Simulation summary

Task: estimate the ωB97M-V/SMD//B3LYP-D4 result for the first transition state in the aqueous cleavage of the Si-F bond of Si(OH)3-F by water (2 further explicit waters, in pure water, associative path; at this point: Si-O forms).
Answer: Si-F Wiberg bond order (bond to the leaving group) 0.56, intrinsic atomic orbital charge on the central Si 1.96 e, intrinsic atomic orbital charge on the leaving F -0.62 e and Si-O Wiberg bond order (forming bond) 0.22

Q: What does ωB97M-V/SMD//B3LYP-D4 give for the second transition state in the aqueous cleavage of the Si-F bond of Si(OH)3-F by water (2 further explicit waters, in pure water, associative path; at this point: 2 H transfers)?
A: The Si-F Wiberg bond order (bond to the leaving group) is 0.48, the intrinsic atomic orbital charge on the central Si is 1.92 e and the intrinsic atomic orbital charge on the leaving F is -0.66 e.